We ran DFT-PBE on Co2SbAsS2 (P21) (-1.6% biaxial strain in the (001) plane) (remark: doubtful) and found that its average electron effective mass is 3.44 m₀.
When CsTlPtCl3Br3 (R3m) is calculated with DFT-r2SCAN, the average electron effective mass is 0.65 m₀.
When TlInSeTe (Ima2) (-1% biaxial strain in the (010) plane) is calculated with DFT-PBE, the average electron effective mass is 0.43 m₀.
When α-alane (-0.8% biaxial strain in the (0001) plane) is calculated with DFT-r2SCAN, the average electron effective mass is 0.34 m₀.
We ran DFT-PBEsol on an ultrathin sheet of germanium phosphide (+1.2% biaxial strain in its plane) (remark: doubtful) and found that its average electron effective mass is 0.27 m₀.
When MgCdInGa3O8 (R3m) is calculated with DFT (LDA), the average electron effective mass is 0.22 m₀.
When Zn4Te2SSe (Amm2) (at 6 GPa) is calculated with DFT-PBEsol, the average electron effective mass is 0.14 m₀.
When YInN2 (R-3m) is calculated with WC, the average electron effective mass is 0.16 m₀.
We ran PBE+D3(BJ) on MgSn3Cd2O6 (P4mm) (at 1.5 GPa) and found that its average electron effective mass is 1.24 m₀.
When ScGe2SbTe5 (P3m1) (-1.5% biaxial strain in the (0001) plane) is calculated with DFT-r2SCAN, the average electron effective mass is 0.17 m₀.
We ran DFT-PBEsol on In2GaAlN4 (Cm) (+2.4% biaxial strain in the (001) plane, other dimensions held) and found that its average electron effective mass is 0.09 m₀.
When Cd2Zn6S5Se3 (P3m1) (+1.5% biaxial strain in the (11-20) plane) is calculated with DFT-PBE, the average electron effective mass is 0.12 m₀.
We ran DFT-PBEsol on Ba2SrTi3O9 (Cmmm) (+1.6% uniaxial strain along [100]) (remark: doubtful: the result may have an error that comes from the set-up or the analysis) and found that its average electron effective mass is 0.57 m₀.
When HfSiC2 (P63mc) is calculated with DFT-PBE, the average electron effective mass is 0.34 m₀.
When Hg2Mn3O8 (C2/m) is calculated with DFT-r2SCAN (remark: doubtful), the average electron effective mass is 1.35 m₀.
When mercury indium selenide (I-4) (-1.5% biaxial strain in the (001) plane) is calculated with DFT-PBE, the average electron effective mass is 0.08 m₀.
When Be3ZnO4 (Amm2) is calculated with DFT-PBEsol, the average electron effective mass is 0.45 m₀.
We ran rVV10 on BiGe2SbTe5 (P3m1) and found that its average electron effective mass is 0.14 m₀.
When wurtzite ZnSe (P63mc) (+1.5% biaxial strain in the (0001) plane) is calculated with DFT-PBE, the average electron effective mass is 0.09 m₀. Experiment gives unstrained ZnSe (phase not stated) an electron mass of 0.16 m_e (4.2 K, photoluminescence).
We ran DFT-PBE on Ba2ZrSi2O8 (P4bm) (+3% biaxial strain in the (001) plane) and found that its average electron effective mass is 0.51 m₀.
When Cd3ZnSe4 (P21) (+1% uniaxial strain along [001]) is calculated with DFT-r2SCAN, the average electron effective mass is 0.10 m₀.
We ran DFT-PBEsol on germanium nitride (I-43d) (+2.4% uniaxial strain along [110], other dimensions held) and found that its average electron effective mass is 0.20 m₀.
We ran DFT-PBE on potassium tetrabromoplatinate(II) (P4/mmm) and found that its average electron effective mass is 0.75 m₀.
When BiScSb2Te6 (R3m) is calculated with rev-vdW-DF2, the average electron effective mass is 0.53 m₀.
When InGaAl2O6 (R3) (+1.6% biaxial strain in the (0001) plane, other dimensions held) is calculated with DFT-PBE, the average electron effective mass is 0.28 m₀.
We ran optB86b-vdW+U on TiGe3O8 (C2/m) and found that its average electron effective mass is 1.10 m₀.
We ran DFT-PBEsol on Cu6Hg3As4S12 (R3) (-3% uniaxial strain along [0001], other dimensions held) and found that its average electron effective mass is 0.10 m₀.
We ran DFT-PBEsol on InGaAlAs3 (Fdd2) and found that its average electron effective mass is 0.04 m₀.
We ran DFT-r2SCAN on InAl5PAs5 (Cm) (remark: doubtful) and found that its average electron effective mass is 0.32 m₀.
We ran DFT-PBEsol on an ultrathin sheet of In2SeS (+2% uniaxial strain in its plane, at right angles to a shortest lattice vector) and found that its average electron effective mass is 0.20 m₀.
When NaLiNb2O6 (R3) (+1.6% biaxial strain in the (11-20) plane) is calculated with DFT-PBE, the average electron effective mass is 1.12 m₀.
We ran DFT-PBEsol on ZrSi2C3 (P63mc) and found that its average electron effective mass is 0.49 m₀.